[r²SCAN] ordered In0.5Ga0.5S, nanosheet (remark: doubtful): electron affinity = 4.24 eV